DFT results

structural model 2 of SiO2 on (001)-oriented Si, O atom (bonded to 2 Si at 1.62 Å with an angle of 139°; 5.4 Å into the amorphous SiO2 from the interface) in a stack; HSE06 ΔSCF (remark: atoms' shifts narrowly missed their lab check; one small model of the interface); EB − ⟨EB⟩ for O 1s (average taken inside the amorphous SiO2) 0.08 eV
non-crystalline In–Ga–Zn oxide with [In]:[Ga]:[Zn] = 3:1:2, O atom (of a hydroxyl; neighbours In at 2.11 Å (which has 5 O), In at 2.14 Å (6 O); H at 0.988 Å; 0.99 Å from the defect) at interstitial H (charge +1; as a hydroxyl; nearest metals In at 2.4 Å, In at 2.6 Å, In at 2.8 Å, In at 2.9 Å and In at 3.4 Å); LAK ΔSCF on r2SCAN geometries (remark: a learned potential made the glass; without the cell's charged background, about 0.2 eV higher per unit of positive charge); O 1s binding energy relative to the average for oxygen in the defect-free film 1.23 eV
α-cristobalite SiO2 (101) with a trimethylsiloxy grafting density of 2.4 nm⁻² and a surface OH density of 2.4 nm⁻², O atom (in C2HF3O2; bonded to H and C) of reacted CF3COOH (turned into C3H4F3O2 (with CH3 from the slab, on Si)), at a coverage of 0.61/nm²; r2SCAN ΔSCF on r2SCAN+rVV10 geometries (remark: not checked against measurements; one of several forms of this termination; other products may be lower); O 1s core-level shift with respect to the O atom bound to H and C in gaseous CF3COOH -2.95 eV; initial-state part of the O 1s shift (relative to O bonded to H and C in gaseous CF3COOH) -1.93 eV; final-state (screening) part of the O 1s shift (relative to O bonded to H and C in gaseous CF3COOH) -1.02 eV
non-crystalline In–Ga–Zn oxide with [In]:[Ga]:[Zn] = 1:3:2, O atom (of a hydroxyl; neighbours Ga at 1.97 Å (which has 4 O), Zn at 2.00 Å (4 O), Zn at 2.08 Å (4 O); H at 1.013 Å; 1.01 Å from the defect) at interstitial H (charge +1; as a hydroxyl; nearest metals Ga at 2.5 Å, Zn at 2.6 Å, Zn at 2.6 Å, Zn at 2.7 Å and Zn at 2.7 Å); LAK ΔSCF on r2SCAN geometries (remark: a learned potential made the glass; without the cell's charged background, about 0.2 eV higher per unit of positive charge); O 1s binding energy relative to the average for oxygen in the defect-free film 1.74 eV
O(2×1)/Mo(110) with threefold-hollow adsorption at θ_O = 0.5, O atom (in C8H8O2Ru; bonded to C, and to 2 Mo of the surface) of reacted tricarbonyl(1,3-cyclohexadiene)ruthenium (split into C8H8O2Ru (on Mo and O) and CO (on Mo)), at a coverage of 0.89/nm²; PBEsol ΔSCF on r2SCAN+rVV10 geometries (remark: not checked against measurements; other products may be lower); core-level O 1s binding-energy shift (relative to O bonded to C in gaseous Ru(chd)(CO)3, after adding the adsorbate-free surface's work function) -2.20 eV
hydroxylated (-111) surface of monoclinic ZrO2 with 4.5 bridging OH groups per nm², O atom (bonded to H and C, and to Zr of the surface; donating an H bond to O) of intact adsorbed acetylacetone (enol), at a coverage of 0.75/nm²; PBEsol ΔSCF on r2SCAN+rVV10 geometries (remark: not checked against measurements; at best metastable, as a reacted form is lower; a bond of the surface opens); core-level O 1s binding-energy shift (relative to O bonded to H and C in gaseous Hacac) -1.04 eV
cubic MgO [#225], substitutional boron on the magnesium site adjacent to an interstitial hydrogen atom, charge +2, atom: O with 1 H at 0.98 Å and 5 Mg at 2.14 to 2.19 Å, 1.0 Å from the defect; HSE06 ΔSCF on r2SCAN geometries (remark: such values missed their lab check); O 1s core-level binding energy shift from the defect-free crystal 3.21 eV
amorphous In-Zn oxide (In:Zn = 1:1), O atom (of those within 4 Å) whose 1s level changes most at an O vacancy holding one H (charge +1); HSE06 ΔSCF on r2SCAN geometries (remark: not checked against measurements; a learned potential made the glass; without the cell's charged background, about 0.2 eV higher per unit of positive charge; some sites include a lasting rearrangement of the glass); O 1s BE shift vs. the defect-free film's O mean (average of 12 sites) 0.05 eV; ΔBE(O 1s) relative to the O mean in the defect-free film (min of 12 sites) -0.46 eV; O 1s chemical shift with respect to the average O 1s binding energy in the defect-free film, highest of 12 sites 0.35 eV; O 1s core-level binding energy shift relative to the O average in the defect-free film, averaged over the 4 sites bonded to 2 In and 2 Zn 0.08 eV; O 1s core-level binding energy shift relative to the O average in the defect-free film, averaged over the 4 sites bonded to 3 In and 1 Zn 0.22 eV
amorphous In-Ga-Zn oxide (In:Ga:Zn = 4:2:3), O atom (neighbours Zn at 1.89 Å (which has 3 O), Zn at 1.99 Å (4 O), Zn at 2.09 Å (4 O), In at 2.17 Å (5 O); 2.84 Å from the defect) at an O vacancy holding one H (charge +1; as H on metal; the missing O was bonded to 1 In, 1 Ga and 1 Zn; nearest metals Ga at 1.8 Å, In at 2.1 Å, Zn at 2.4 Å, In at 3.2 Å and Zn at 3.3 Å); r2SCAN ΔSCF (remark: not checked against measurements; a learned potential made the glass; without the cell's charged background, about 0.2 eV higher per unit of positive charge); O 1s binding energy relative to the average for oxygen in the defect-free film 0.13 eV
non-crystalline In–Ga–Zn oxide with [In]:[Ga]:[Zn] = 2:2:1, O atom (of a hydroxyl; neighbours In at 2.14 Å (which has 6 O), In at 2.15 Å (5 O); H at 0.963 Å; 0.96 Å from the defect) at interstitial H (charge -1; as a hydroxyl; nearest metals In at 2.6 Å, In at 2.6 Å, In at 2.8 Å, Zn at 3.1 Å and In at 3.2 Å); HSE06 ΔSCF on r2SCAN geometries (remark: a learned potential made the glass; metals trap two of the electrons, and in HSE06 such forms are almost never as stable as charge +1; includes a lasting rearrangement of the glass; without the cell's charged background, about 0.2 eV higher per unit of positive charge); O 1s binding energy relative to the average for oxygen in the defect-free film 0.74 eV
amorphous Ga-Zn oxide (Ga:Zn = 1:1), O atom (neighbours Ga at 1.88 Å (which has 3 O), Ga at 1.92 Å (5 O), Zn at 1.99 Å (4 O); 1.79 Å from the defect) at an O vacancy holding one H (charge -1; as H on metal; the missing O was bonded to 2 Ga and 2 Zn; nearest metals Ga at 1.3 Å, Zn at 1.8 Å, Zn at 2.1 Å, Zn at 3.2 Å and Zn at 3.4 Å); HSE06 ΔSCF on r2SCAN geometries (remark: not checked against measurements; a learned potential made the glass; metals trap two of the electrons, and in HSE06 such forms are almost never as stable as charge +1; without the cell's charged background, about 0.2 eV higher per unit of positive charge); O 1s binding energy relative to the average for oxygen in the defect-free film -1.22 eV
low-density a-InGaZnO4 model with ρ = 5.24 g·cm⁻³, O atom (neighbours Ga at 1.81 Å (which has 4 O), Zn at 1.91 Å (4 O), In at 2.13 Å (5 O); 2.66 Å from the defect) at interstitial H (charge -1; as H on metal; nearest metals In at 1.8 Å, Zn at 2.7 Å, Zn at 2.7 Å, Ga at 2.9 Å and Ga at 3.3 Å); HSE06 ΔSCF on r2SCAN geometries (remark: not checked against measurements; a learned potential made the glass; usually not the lowest form at this charge; without the cell's charged background, about 0.2 eV higher per unit of positive charge); O 1s binding energy relative to the average for oxygen in the defect-free film -0.39 eV
pair of Ru(0001) electrodes separated by amorphous HfO2, O atom (bonded to 4 Hf at 2.11 to 2.27 Å; 3.3 Å into the amorphous HfO2 from the electrode's outer plane) in a stack; PBEsol ΔSCF on r2SCAN geometries (remark: atoms' shifts narrowly missed their lab check; one small model of the interface; the stack has a lower, rebuilt form; the shift's zero is unsure by a few tenths of an eV); ΔBE(O 1s) vs. the mean in amorphous HfO2 at 3–5.5 Å from the metal 0.13 eV; initial-state contribution to the O 1s core-level shift relative to the mean line in the amorphous HfO2 at 3 to 5.5 Å from the metal 0.24 eV; O 1s final-state shift vs. the mean BE in a-HfO2 at 3–5.5 Å from the metal -0.11 eV
a-HfO2/a-SiO2 stack, O atom (bonded to 3 Hf at 2.00 to 2.08 Å; 2.4 Å from the defect's centre; 5.1 Å into the amorphous HfO2 from the interface) at an O vacancy (charge 0; 5.5 Å into the amorphous HfO2 from the interface) in a stack; HSE06 ΔSCF (remark: atoms' shifts narrowly missed their lab check; one small model of the interface); EB(O 1s, with defect) − EB(O 1s, same atom without defect) 0.11 eV
non-crystalline In–Ga–Zn oxide with [In]:[Ga]:[Zn] = 3:1:1, O atom (neighbours In at 2.11 Å (which has 5 O), In at 2.14 Å (6 O), In at 2.18 Å (6 O), In at 2.31 Å (4 O); 2.59 Å from the defect) at an O vacancy (charge 0; the missing O was bonded to 4 In; nearest metals In at 1.9 Å, In at 2.0 Å, In at 2.6 Å, In at 2.6 Å and In at 3.6 Å); LAK ΔSCF on r2SCAN geometries (remark: not checked against measurements; a learned potential made the glass); O 1s binding energy relative to the average for oxygen in the defect-free film 0.16 eV
(100)-oriented orthorhombic Hf0.5Zr0.5O2 on amorphous SiO2, O atom (bonded to 1 Si at 1.67 Å, 1 Zr at 2.03 Å and 1 Hf at 2.32 Å; 2.0 Å from the defect's centre; 0.1 Å into the amorphous SiO2 from the interface) at an O vacancy (charge 0; 0.3 Å into the orthorhombic Hf0.5Zr0.5O2 from the interface) in a stack; PBEsol ΔSCF on HSE06 geometries (remark: atoms' shifts narrowly missed their lab check; one small model of the interface; the alloy is an ordered stand-in); EB(O 1s, with defect) − EB(O 1s, same atom without defect) -0.31 eV; initial-state contribution to the O 1s core-level shift relative to the same atom without the defect 0.00 eV; core-hole screening contribution to the O 1s shift with respect to the same atom in the absence of the defect -0.31 eV
a-La2O3/a-HfO2 stack, O atom (bonded to 3 Hf at 2.04 to 2.21 Å; 5.4 Å into the amorphous HfO2 from the interface) in a stack; PBEsol ΔSCF on HSE06 geometries (remark: atoms' shifts narrowly missed their lab check; one small model of the interface; includes this model's interface dipole); EB − ⟨EB⟩ for O 1s (average taken inside the amorphous La2O3) 0.97 eV; O 1s XPS shift (initial-state part, referenced to the average peak position inside the amorphous La2O3 film) 0.65 eV; screening contribution to the O 1s binding energy shift relative to the average in the amorphous La2O3 interior 0.32 eV
a-HfO2/a-InGaZnO4 stack, O atom (bonded to 3 Ga at 1.88 to 2.00 Å; 2.9 Å from the defect's centre; 4.8 Å into the amorphous InGaZnO4 from the interface) at an O vacancy (charge 0; 6.5 Å into the amorphous InGaZnO4 from the interface) in a stack; r2SCAN ΔSCF on HSE06 geometries (remark: atoms' shifts narrowly missed their lab check; one small model of the interface); O 1s core-level shift with respect to the mean binding energy in the interior of a-InGaZnO4 without the defect 0.70 eV
amorphous Al2O3 on amorphous InGa3Zn2O8, O atom (bonded to 1 Ga at 1.88 Å, 2 Zn at 1.98 to 2.07 Å and 1 In at 2.23 Å; 6.5 Å into the amorphous InGa3Zn2O8 from the interface) in a stack; r2SCAN ΔSCF on HSE06 geometries (remark: atoms' shifts narrowly missed their lab check; one small model of the interface); EB − ⟨EB⟩ for O 1s (average taken inside the amorphous InGa3Zn2O8) 0.61 eV
4H-SiC(0001)/Al2O3 interface structure, O atom (bonded to 3 Al at 1.78 to 1.84 Å; 5.9 Å into the amorphous Al2O3 from the interface at the Si face (0001) of 4H-SiC) in a stack; HSE06 ΔSCF (remark: atoms' shifts narrowly missed their lab check; one small model of the interface); EB − ⟨EB⟩ for O 1s (average taken inside the amorphous Al2O3) -0.16 eV
metal-insulator-metal stack (amorphous Al2O3, Mo(110) electrodes, O excess of 6.2 atoms/nm²), O atom (bonded to 2 Al at 1.75 to 1.79 Å and 1 Mo at 2.15 Å; 2.2 Å into the amorphous Al2O3 from the electrode's outer plane) in a stack; PBEsol ΔSCF on r2SCAN geometries (remark: atoms' shifts narrowly missed their lab check; one small model of the interface; the stack has a lower, rebuilt form; the shift's zero is unsure by a few tenths of an eV); ΔBE(O 1s) vs. the mean in amorphous Al2O3 at 3–5.5 Å from the metal -0.86 eV; initial-state contribution to the O 1s core-level shift relative to the mean line in the amorphous Al2O3 at 3 to 5.5 Å from the metal -0.07 eV; O 1s final-state shift vs. the mean BE in a-Al2O3 at 3–5.5 Å from the metal -0.79 eV
non-crystalline In–Ga–Zn oxide with [In]:[Ga]:[Zn] = 2:1:2, O atom (of those within 4 Å) whose 1s level changes most at an O vacancy (charge 0); HSE06 ΔSCF on r2SCAN geometries (remark: not checked against measurements; a learned potential made the glass; some sites may ionize in a larger cell); O 1s BE shift vs. the defect-free film's O mean (average of 16 sites) 0.00 eV; ΔBE(O 1s) relative to the O mean in the defect-free film (min of 16 sites) -0.53 eV; O 1s chemical shift with respect to the average O 1s binding energy in the defect-free film, highest of 16 sites 0.50 eV; intersite spread in the chemical shift of the O 1s photoelectron binding energy (1σ, 16 sites) 0.29 eV; O 1s core-level binding energy shift relative to the O average in the defect-free film, averaged over the 4 sites bonded to 2 Ga and 1 Zn 0.12 eV; O 1s core-level binding energy shift relative to the O average in the defect-free film, averaged over the 4 sites bonded to 2 In and 2 Zn 0.06 eV
monoclinic HfO2 [#14], substitutional scandium on the hafnium site, charge -1, atom: O with 2 Hf at 2.02 to 2.10 Å and 1 Sc at 2.06 Å, 2.1 Å from the defect; PBEsol ΔSCF on r2SCAN geometries (remark: such values missed their lab check); O 1s binding energy shift with respect to the corresponding site in the pristine bulk -0.54 eV; ΔEB(O 1s) relative to the perfect-crystal O site average -0.77 eV
clean (111) surface of iridium, O atom (in Cl3OW; bonded to W, and to Ir of the surface) of reacted WOCl4 (split into Cl3OW (on Ir) and Cl (on Ir)), at a coverage of 0.98/nm²; r2SCAN ΔSCF on r2SCAN+rVV10 geometries (remark: not checked against measurements; other products may be lower); ΔBE(O 1s) vs. O bonded to W in WOCl4(g) (adsorbate-free surface work function Φ added) -3.02 eV; initial-state part of BE(O 1s) + Φ(adsorbate-free surface) − BE(1s of W-bonded O in WOCl4 gas) -0.27 eV; final-state contribution to the O 1s core-level shift relative to O bonded to W in gas-phase WOCl4, with the work function of the adsorbate-free surface added -2.75 eV
B4 ZnO, substitutional indium on the zinc site adjacent to substitutional magnesium on the zinc site, charge +1, atom: O with 1 Mg at 1.99 Å, 2 Zn at 2.01 Å and 1 In at 2.06 Å, 2.0 Å from the defect; HSE06 ΔSCF on r2SCAN geometries (remark: such values missed their lab check); O 1s core-level binding energy shift from the defect-free crystal 0.85 eV
a-Al2O3/a-InGaZn4O7 stack, O atom (bonded to 1 H at 0.97 Å and 3 Al at 1.98 to 2.10 Å; bonded to the added H; 1.7 Å into the amorphous Al2O3 from the interface) at an O vacancy with added 2 H (charge +4; 0.1 Å into the amorphous InGaZn4O7 from the interface) in a stack; PBEsol ΔSCF on HSE06 geometries (remark: atoms' shifts narrowly missed their lab check; one small model of the interface; includes a wider rearrangement of the stack; the passivant doesn't stay bonded at the defect; includes this model's interface dipole); O 1s core-level shift with respect to the mean binding energy in the interior of a-InGaZn4O7 without the defect 3.10 eV; initial-state term of the O 1s XPS chemical shift, measured from the mean peak position within the amorphous InGaZn4O7 layer of the model without the defect 1.65 eV; core-hole screening part of the oxygen 1s XPS peak shift from the mean position inside the defect-free amorphous InGaZn4O7 layer 1.45 eV
bare, unpassivated (110) NiAl, O atom (bonded to S, and to Al and Ni of the surface) of intact adsorbed SO2, at a coverage of 1.08/nm²; RPBE ΔSCF on r2SCAN+rVV10 geometries (remark: not checked against measurements); ΔBE(O 1s) vs. O bonded to S in SO2(g) (adsorbate-free surface work function Φ added) -4.22 eV
a-InZnO (In:Zn = 1:5), O atom (neighbours Zn at 1.92 Å (which has 4 O), Zn at 1.94 Å (4 O), Zn at 1.95 Å (4 O), Zn at 2.14 Å (4 O); 2.42 Å from the defect) at interstitial H (charge -1; as H on metal; nearest metals Zn at 1.6 Å, Zn at 1.7 Å, Zn at 2.7 Å, Zn at 2.7 Å and Zn at 2.8 Å); HSE06 ΔSCF on r2SCAN geometries (remark: not checked against measurements; a learned potential made the glass; usually not the lowest form at this charge; without the cell's charged background, about 0.2 eV higher per unit of positive charge); O 1s binding energy relative to the average for oxygen in the defect-free film -0.25 eV
Al2O3 on GaN(0001), O atom (bonded to 3 Al at 1.81 to 1.94 Å; 2.1 Å from the defect's centre; 4.7 Å into the amorphous Al2O3 from the interface at the Ga face (0001) of GaN) at an O vacancy (charge 0; 4.8 Å into the amorphous Al2O3 from the interface at the Ga face (0001) of GaN) in a stack; r2SCAN ΔSCF on HSE06 geometries (remark: atoms' shifts narrowly missed their lab check; one small model of the interface; the glass has partly ordered); O 1s core-level shift with respect to the mean binding energy in the interior of a-Al2O3 without the defect 0.03 eV
non-crystalline In–Ga–Zn oxide with [In]:[Ga]:[Zn] = 1:1:4, O atom (neighbours Ga at 1.85 Å (which has 4 O), Ga at 1.88 Å (3 O), Zn at 2.01 Å (5 O); 2.78 Å from the defect) at an O vacancy (charge 0; the missing O was bonded to 1 In, 1 Ga and 1 Zn; nearest metals Ga at 1.4 Å, In at 1.8 Å, Zn at 2.5 Å, In at 3.5 Å and In at 3.5 Å); LAK ΔSCF on r2SCAN geometries (remark: not checked against measurements; a learned potential made the glass); O 1s binding energy relative to the average for oxygen in the defect-free film -0.25 eV
amorphous In-Ga oxide (In:Ga = 1:1), O atom (of a hydroxyl; neighbours Ga at 1.89 Å (which has 4 O), In at 2.30 Å (6 O), In at 2.46 Å (5 O); H at 0.980 Å; 0.98 Å from the defect) at interstitial H (charge -1; as a hydroxyl; nearest metals Ga at 2.4 Å, In at 2.6 Å, In at 2.7 Å, Ga at 2.8 Å and Ga at 2.9 Å); r2SCAN ΔSCF (remark: a learned potential made the glass; the structure isn't a minimum in HSE06; metals trap two of the electrons, and in HSE06 such forms are almost never as stable as charge +1; includes a lasting rearrangement of the glass; without the cell's charged background, about 0.2 eV higher per unit of positive charge); O 1s binding energy relative to the average for oxygen in the defect-free film 2.22 eV
clean (0001) surface of cobalt, O atom (in MoO2; bonded to Mo) of the adsorbed product of the step MoO2Cl* → MoO2* + Cl* (earlier: MoO2Cl2 dissociates at its bond to Cl), at a coverage of 1.19/nm²; PBEsol ΔSCF on r2SCAN+rVV10 geometries (remark: not checked against measurements; the product may have lower forms); ΔBE(O 1s) vs. O bonded to Mo in MoO2Cl2(g) (adsorbate-free surface work function Φ added) -3.79 eV